compound	space group	system	method	result	lab value
CV2	P-3m1	In substituting for V, 1 in 18	hybrid DFT (HSE06)	energy of substitution 3.65 eV	-
Mo1 V3	Fm$\bar{3}$m, no. 225	-	hybrid DFT (HSE06)	theoretical energy band gap 0.00 eV	-
C2 Cr1 Nb2 W1(110)	P4mm, no. 99	d$_{slab}$ = 6.7 Å	DFT (r2SCAN)	γ$_{surf}$ 2.27 J m-2	-
Y2Ni4SnGe3	P-4m2	-	DFT (r2SCAN)	density of states within about 0.4 eV of the Fermi energy 0.535 states/eV per atom	-
B8 Mo2 Re1 W1	Pm, no. 6	-	PET-MAD-S 1.6 (machine-learned potential)	formation enthalpy -0.37 eV per atom	-
Al6 As1 Sb5(100)	C2, no. 5	d$_{slab}$ = 6.4 Å	hybrid DFT (HSE06)	ionization potential 5.47 eV	-
Ag2 Mg6 Pt1(10$\bar{1}$0)	P$\bar{3}$m1, no. 164	d$_{slab}$ = 12.2 Å	hybrid DFT (HSE06)	theoretical energy band gap 0.00 eV	-
Mg5In6Al	Immm	neutral In vacancy (next to 1 Al, 4 In and 7 Mg), 36-atom cell	hybrid DFT (HSE06)	density of states within about 0.4 eV of the Fermi energy 0.359 states/eV per atom	-
Fe2 Mg1 Pd12 Zn1	I4/mmm, no. 139	-	DFT (PBEsol)	magnetic moment per atom 0.51 μ_B/atom	-
Co2 Fe1 Ni2	I4mm, no. 107	-	DFT (PBEsol)	density of states within about 0.4 eV of the Fermi energy 1.127 states/eV per atom; spin polarization near E$_{F}$ -41.88 %; largest atomic spin magnetic moment 2.511 μB	-
zinc-blende indium antimonide	F$\bar{4}$3m, no. 216	Y-on-In substitution, 1-in-16 replacement	r²SCAN+D3(BJ)	theoretical max. energy gap near E$_{F}$ 0.388 eV; theoretical electronic gap between occupied and empty levels 0.388 eV	undoped InSb (cubic, F-43m): band gap = 0.18 eV (300 K)
Au1 Nb2 Pt9	P4/mmm, no. 123	neutral H interstitial, 24 atoms per supercell, pure elements as reference	DFT (PBEsol)	E$_{form}$ 0.44 eV	-